At the TASK level, a near-interface V_O–N defect in the a-Al2O3/β-Ga2O3(-201) stack (within non-crystalline Al2O3, 1.1 Å from interface no. 1) (remark: one site in one model; the glass itself may hold the carrier; the same calculation in HSE06 missed its lab check) shows a (+2/0) charge-state transition level above the valence-band edge of β-Ga2O3 of 0.77 eV.
At the HISS level, an O vacancy near the amorphous SiO2/β-Ga2O3(-201) interface (1.7 Å from interface 1 on the β-Ga2O3 side, 3-fold Ga-coordinated site) (remark: one site in one model; a nearby site is lower; a lower state of another sort isn't counted; not converged with the cell's size; the same calculation in HSE06 missed its lab check) shows a (+2/0) charge-state transition level above the valence-band edge of β-Ga2O3 of 3.72 eV.